Computed values

According to vdW-DF-cx, TaSiSb in P4/nmm has a density of 10.16 g/cm³ and a states at Fermi level of 0.23 per eV per atom.

At the r2SCAN meta-GGA level, cubic Cu23Ca6 in Fm-3m shows a density of 6.34 g/cm³, an energy above competing phases of 44 meV/atom, a cohesive energy of 3.59 eV/atom and a states at Fermi level of 0.36 per eV per atom.

According to r²SCAN+U, Y7AlW8O32 in P1 has a density of 7.28 g/cm³ and an energy above competing phases of 94 meV/atom.

At the r²SCAN+rVV10 level, orthorhombic ZnGe2I6 in Fdd2 shows a density of 4.94 g/cm³, an energy above competing phases of 40 meV/atom and a cohesive energy of 2.45 eV/atom.

At the r2SCAN meta-GGA level, orthorhombic LuGe in Cmcm shows a density of 9.81 g/cm³, an energy above competing phases of -26 meV/atom, a cohesive energy of 4.98 eV/atom and a states at Fermi level of 0.38 per eV per atom.

At the r2SCAN meta-GGA level, orthorhombic Bi2Ge2S5 in Pnma shows a density of 5.48 g/cm³, an energy above competing phases of 64 meV/atom and a cohesive energy of 3.32 eV/atom.

According to r²SCAN+U, tetragonal Ba24Co7O40C in P-4m2 has a density of 5.93 g/cm³ and an energy above competing phases of 13 meV/atom.

At the r2SCAN meta-GGA level, Fe2Sb in P4/nmm shows a density of 7.92 g/cm³, an energy above competing phases of 42 meV/atom, a cohesive energy of 3.92 eV/atom and a states at Fermi level of 0.40 per eV per atom.